Simulation summary

transition-state theory on r2SCAN+rVV10 run on (101) surface of α-cristobalite SiO2 with 4.9 Q³ silanols per nm², reaction O-Ta(NMe2)4* + H2O2 → O-Ta(NMe2)3(OOH)* + HNMe2 (co-reactant's ligand exchange; following O-H* + Ta(NMe2)5 → O-Ta(NMe2)4* + HNMe2; the grafted Ta is bonded to one O of the surface), 1.63 nm² cell (remark: this method missed its lab check on barriers; a lower path may exist) finished: log10 k for the surface reaction of the adsorbed reactant (k in s⁻¹, 100 °C) = 9.7, log10 k for the surface reaction of the adsorbed reactant (k in s⁻¹, 200 °C) = 10.3, log10 k for the surface reaction of the adsorbed reactant (k in s⁻¹, 300 °C) = 10.7, log10 k for the surface reaction of the adsorbed reactant (k in s⁻¹, 400 °C) = 11.0
transition-state theory on r2SCAN+rVV10 run on NH2-functionalized Si(100)-(2×1) with one NH2/H pair on each dimer, identically oriented throughout the row, reaction N-H* + Sn(NMe2)4 → N-Sn(NMe2)3* + HNMe2 (first ligand exchange), 1.18 nm² cell (remark: this method missed its lab check on barriers) finished: log10 k for the surface reaction of the adsorbed reactant (k in s⁻¹, 100 °C) = 7.0, log10 k for the surface reaction of the adsorbed reactant (k in s⁻¹, 200 °C) = 8.2, log10 k for the surface reaction of the adsorbed reactant (k in s⁻¹, 300 °C) = 8.9, log10 k for the surface reaction of the adsorbed reactant (k in s⁻¹, 400 °C) = 9.5
transition-state theory on rev-vdW-DF2//r2SCAN+rVV10 run on 5-coordinated surface site of GaF3 (01-12), ligand transfer F* + BBr3 → Br* + BFBr2, which hands Br to a top Ga atom (originally bonded to 5 F), 2.01 nm² cell (remark: r2SCAN+rVV10 missed its lab check on barriers; a lower path may exist; the products lie above the transition state; the saddle may be that of another motion) finished: log10 k (k in s⁻¹) at 150 °C, starting from the adsorbed state = 11.5, log10 k (k in s⁻¹) at 250 °C, starting from the adsorbed state = 11.8, log10 k (k in s⁻¹) at 350 °C, starting from the adsorbed state = 12.0
transition-state theory on rev-vdW-DF2//r2SCAN+rVV10 run on Ge(001)-(2×1) with all other surface sites capped by H, reaction PHC(CH3)3* → PH2* + CH2C(CH3)2(g) (β-hydride elimination; the group's β H atom goes to the P atom that bore the alkyl) at the two atoms of one dimer (Ge-PHC(CH3)3 and Ge-H), 2.56 nm² cell (remark: not checked against measurements; a lower path may exist; its electronic state is in doubt) finished: log₁₀ of the first-order rate constant for barrier crossing at 300 °C, in s⁻¹ = -5.6, log₁₀ of the first-order rate constant for barrier crossing at 400 °C, in s⁻¹ = -2.5, log₁₀ of the first-order rate constant for barrier crossing at 500 °C, in s⁻¹ = -0.3
transition-state theory on RPBE//r2SCAN+rVV10 run on (0001)-oriented β-Si3N4 covered by OH and NH species at respective areal densities of 6.0 and 6.0 per nm², etch step (*N)2SiF2 + HF(g) + NH3(g) → (*N)SiF3 + *NH + NH3(g) (HF breaking the Si-N back bond, with NH3 as the proton's relay; once the site has reacted with 1 HF; the site also has a dative bond to *NH2), 1.50 nm² cell (remark: r2SCAN+rVV10 missed its lab check on barriers; a higher saddle may lie on the way; a lower path may exist; a proton is already shared or passed in the adsorbed state; the saddle covers only a later part of the step; the surface is metastable, as it has a lower form) finished: log₁₀ of the surface reaction rate constant k (s⁻¹) from the adsorbed state at 25 °C = -21.1, log₁₀ of the surface reaction rate constant k (s⁻¹) from the adsorbed state at 250 °C = -6.5, log₁₀ of the surface reaction rate constant k (s⁻¹) from the adsorbed state at 600 °C = 1.4
transition-state theory on HSE06-D3(BJ)//r2SCAN+rVV10 run on diamond(111), with one H on each top C atom, reaction C-H* + ZnEt2 → C-ZnEt* + C2H6 (ligand exchange on a hydrogen-ended surface), 0.88 nm² cell (remark: not checked against measurements) finished: log10 k (s⁻¹) for barrier crossing from the adsorbed state, 300 °C = -11.0, log10 k (s⁻¹) for barrier crossing from the adsorbed state, 400 °C = -7.5
transition-state theory on ωB97M-V//r2SCAN+rVV10 run on otherwise H-covered Si(110), reaction GeH3* → GeH* + H2(g) (elimination from an adsorbed fragment; the group's H leaves with one of its own H atoms) at two bonded surface atoms (Ge-GeH3 and Ge-H), 1.25 nm² cell (remark: not checked against measurements; a higher saddle may lie on the way; the surface rearranged as it relaxed) finished: log₁₀ of the first-order rate constant for barrier crossing at 400 °C, in s⁻¹ = -0.2, log₁₀ of the first-order rate constant for barrier crossing at 600 °C, in s⁻¹ = 2.9, log₁₀ of the first-order rate constant for barrier crossing at 800 °C, in s⁻¹ = 4.9, log₁₀ of the first-order rate constant for barrier crossing at 1000 °C, in s⁻¹ = 6.2
transition-state theory on HSE06-D3(BJ)//r2SCAN+rVV10 run on monoclinic HfO2(-111) ALD starting surface with 2.3 terminal hydroxyls and 2.3 bridging hydroxyls (OH) per nm², reaction Co(CO)3(NO) → Co(CO)2(NO)* + CO (neutral ligand's displacement), 1.31 nm² cell (remark: not checked against measurements; a higher saddle may lie on the way; a more strongly bound state lies off this path; its electronic state is in doubt; the products lie above the transition state) finished: log10 k (s⁻¹) for barrier crossing from the adsorbed state, 100 °C = 3.1, log10 k (s⁻¹) for barrier crossing from the adsorbed state, 200 °C = 5.2, log10 k (s⁻¹) for barrier crossing from the adsorbed state, 300 °C = 6.6, log10 k (s⁻¹) for barrier crossing from the adsorbed state, 400 °C = 7.6
transition-state theory on r2SCAN+rVV10 run on (0001)-oriented α-Al2O3 with a hydroxylated surface, 15.3 bridge-bonded OH per nm², reaction O-H* + Ga2Cl6 → O-Ga2Cl5* + HCl (first ligand exchange), 1.37 nm² cell (remark: this method missed its lab check on barriers; a barrierless path may exist; a higher saddle may lie on the way; the products lie above the transition state) finished: log10 k (s⁻¹) for barrier crossing from the adsorbed state, 100 °C = -1.0, log10 k (s⁻¹) for barrier crossing from the adsorbed state, 200 °C = 2.0, log10 k (s⁻¹) for barrier crossing from the adsorbed state, 300 °C = 4.0, log10 k (s⁻¹) for barrier crossing from the adsorbed state, 400 °C = 5.4
transition-state theory on rev-vdW-DF2//r2SCAN+rVV10 run on monolayer MoS2, with one top S in 16 missing, etch step O2(g) → O (on 1 Mo and 1 S) + O (on 3 Mo) (O2 breaking its O-O bond), 1.40 nm² cell (remark: not checked against measurements; a lower path may exist; a spin crossing wasn't calculated) finished: log₁₀ of the surface reaction rate constant k (s⁻¹) from the adsorbed state at 25 °C = -1.0, log₁₀ of the surface reaction rate constant k (s⁻¹) from the adsorbed state at 250 °C = 5.2, log₁₀ of the surface reaction rate constant k (s⁻¹) from the adsorbed state at 600 °C = 8.5
transition-state theory on r2SCAN+rVV10 run on unpassivated Cu(111) surface, reaction SiHMe3 → SiMe3* + H* (dissociative adsorption), 0.88 nm² cell (remark: this method missed its lab check on barriers) finished: log10 k (s⁻¹) for barrier crossing from the adsorbed state, 100 °C = 10.2, log10 k (s⁻¹) for barrier crossing from the adsorbed state, 200 °C = 10.5, log10 k (s⁻¹) for barrier crossing from the adsorbed state, 300 °C = 10.7, log10 k (s⁻¹) for barrier crossing from the adsorbed state, 400 °C = 10.8